Calculated properties

Crystal	Space group	System	Method	Remark	Result
Ca2O4Sn	Fddd, #70	-	r2SCAN	-	onset of strong absorption (10 per μm) 4.067 eV; reflectance at 589 nm 10.12 %; refractive index at 589 nm 1.933; extinction coefficient at 589 nm 0.000; refractive index at 193 nm 2.125; extinction coefficient at 193 nm 0.416
CuGa2NiZn4	P4/mmm, #123	-	LDA (VWN)	doubtful	density of states within about 0.2 eV of the Fermi level 0.304 states/eV per atom
Re2MoSe2Te4	P3m1	-	HSE06	-	calculated band gap 0.00 eV
C20H18F2N2O4	P-1	at 0.5 GPa	rVV10	without LO-TO splitting	top optical phonon 3173 cm-1
InAl5P2As4	P3m1	-	HSE06	-	volume 22.9 Å³/atom
Mg6PtRh2	P-3m1, #164	-	SOGGA11	-	energy of formation -0.46 eV/atom
antiperovskite InNSc3	Pm-3m, #221	-	LAK	-	density of states within about 0.2 eV of the Fermi level 0.508 states/eV per atom
OSe2	C2, #5	-	HSE06+D3	doubtful: it relaxed to a cell whose proportions differ from the given one's by over 8%	calculated smallest direct gap 2.833 eV; shear modulus (Hill average) 10.21 GPa; Young's modulus (Hill average) 25.26 GPa; Poisson's ratio (Hill average) 0.237; longitudinal speed of sound in a polycrystal 2.610 km/s; transverse speed of sound in a polycrystal 1.532 km/s
CsMg4PAs2	P4/mmm	-	r2SCAN	without LO-TO splitting	top optical phonon 326 cm-1
Sn2HfSSe5	P3m1	-	optB86b-vdW	-	calculated smallest direct gap 0.921 eV
Fe2Ni3Pd3	Pmmm, #47	-	PBEsol	-	density of states within about 0.2 eV of the Fermi level 0.771 states/eV per atom; spin polarisation near the Fermi level -60.41 %; shear modulus (Hill average) 92.45 GPa; Young's modulus (Hill average) 241.7 GPa; largest spin moment on one atom 3.121 μB; Poisson's ratio (Hill average) 0.307
Ni4PdPt2	R3m, #160	ferromagnetic order	r2SCAN	doubtful: it includes the strain energy of another functional's geometry	energy of formation 0.02 eV/atom
Mn2W5	C2/m, #12	-	r2SCAN	-	energy of formation 0.18 eV/atom
Cu5Ta	P4/mmm, #123	-	HSE06	-	density of states within about 0.2 eV of the Fermi level 0.379 states/eV per atom
BrClK6O2	Cmmm, #65	-	TASK	-	mean electron mass 0.51 m_e
O8S3Te	C2, #5	-	PBEsol	-	density 2.903 g/cm³; mean distance to the nearest neighbour 1.558 Å; lattice constant a 7.462 Å; lattice constant b 5.545 Å; lattice constant c 9.807 Å; β of the conventional cell 97.26 °